Simulation summary

compound, symmetry, system, functional, remark, result
strontium yttrium oxide (130), No. 63, "terminated by SrO over 2 O, from the bulk band edges", HSE06, -, IP 5.31 eV
Zr3Te, No. 82, "one tellurium and one zirconium atom with their lattice sites swapped, charge: 0", r²SCAN, -, defect formation energy E_form of a closely spaced antisite pair 2.13 eV
BaAu2O4 (001), No. 88, "terminated by half a layer of O over 2 Au, from the bulk band edges", r²SCAN, -, CBM depth below vacuum 4.84 eV
NiRh4Al3, P4/mmm, "(101) surface, ending in half a plane of Al over 2 Rh", r²SCAN, -, surface formation energy 2.64 J/m²
antimony arsenide, No. 12, -, r2SCAN+rVV10, -, energy of exfoliation 29.0 meV/Å^2; energy of exfoliation 135 meV/atom; monolayer E_vac − E_VBM 4.40 eV
α-alumina, No. 167, Zn_Al–Ti_Al complex, PBE0, -, trap level E_t − E_v (+2/+1) 0.51 eV; trap level E_t − E_v (+1/0) 0.89 eV; trap level E_t − E_v (0/−1) 5.00 eV; trap level E_t − E_v (−1/−2) 7.22 eV
HfTaCr4, F-43m, "(110) surface, ending in half a plane of Cr over HfTaCr2", r²SCAN, -, workfunction 4.08 eV
PO2, No. 11, -, r2SCAN+rVV10, -, monolayer thickness between outermost atomic centers 2.73 Å; layer-to-layer distance in the crystal 5.03 Å; shortest interlayer contact 3.12 Å
Ga2SbAs, I-42d, Mg on Ga's site, HSE06, -, trap level E_t − E_v (0/−1) 0.01 eV; trap depth E_c − E_t (0/−1) 1.05 eV
Rb2PdF6, No. 225, "H_i defect, in the growth environment that most promotes this defect", r2SCAN with HSE06 band edges, -, defect formation energy at mid-gap 0.80 eV
wurtzite aluminum nitride, -, S_N–S_N complex, r²SCAN, at or just beyond a band edge in HSE06, trap level E_t − E_v (−1/−2) 5.44 eV
cerium scandium borate (10-11), No. 155, "terminated by O over O and B, from the bulk band edges", r2SCAN+U, -, IP 5.11 eV